Computed values

| crystal | case | functional | remark | result |
|---|---|---|---|---|
| exchange reaction MoF6(g) + SiH2Cl2(g) → MoClF5(g) + SiH2ClF(g) | - | PBE0-D3(BJ)//ωB97X-D3(BJ) | not checked against measurements | reaction enthalpy at 298 K -14.4 kJ/mol |
| gas-phase reaction GeMe3(NiPr2) → GeMe3(NHiPr) + propene | - | PBE0-D3(BJ) | not checked against measurements | reaction enthalpy at 298 K 66.0 kJ/mol; reaction entropy at 298 K and 1 bar 199 J/(mol K) |
| gas-phase reaction Al(C2H5)Cl2 → AlHCl2 + C2H4 | - | RPBE//PBE0-D3(BJ) | the same calculation in ωB97M-V missed its lab check | reaction enthalpy at 298 K 107.8 kJ/mol |
| gas-phase reaction AsH2(OSiMe3) → AsH + SiMe3(OH) | - | PBE0-D3(BJ) | not checked against measurements | reaction enthalpy at 298 K 132.7 kJ/mol; reaction entropy at 298 K and 1 bar 147 J/(mol K) |
| gas-phase reaction Ti(OMe)4 + H2 → TiH(OMe)3 + MeOH | - | ωB97M(2)//PBE0-D3(BJ) | not checked against measurements | reaction enthalpy at 298 K 136.7 kJ/mol |
| the gas-phase oxidative addition Rh(C2H4)2(acac) + H2 → RhH2(C2H4)2(acac) | acac: acetylacetonate | ωB97M-V//ωB97X-D3(BJ) | this method missed its lab check on transition metals' reaction enthalpies | reaction enthalpy at 298 K 28.3 kJ/mol; Gibbs energy of reaction at 100 °C and 1 bar 69.6 kJ/mol; Gibbs energy of reaction at 200 °C and 1 bar 81.1 kJ/mol; Gibbs energy of reaction at 300 °C and 1 bar 92.8 kJ/mol; Gibbs energy of reaction at 400 °C and 1 bar 104.6 kJ/mol |
| gas-phase reaction Mo(NEt2)6 → MoH(NEt2)5 + EtN=CHMe | - | PBE0-D3(BJ) | not checked against measurements; a species has a lower, rearranged form | reaction enthalpy at 298 K 104.9 kJ/mol; reaction entropy at 298 K and 1 bar 233 J/(mol K) |
| homogeneous gas-phase silylation step WF6 + Si2H6 → W(SiH3)F5 + SiH3F | - | CCSD(T)//ωB97X-D3(BJ) | not checked against measurements | reaction enthalpy at 298 K 28.2 kJ/mol |